formula	space group	method	remark	formation energy per atom [eV atom⁻¹]
BaSrHfSnO6	F-43m	DFT-PBE	doubtful: it includes the strain energy of another functional's geometry	-2.79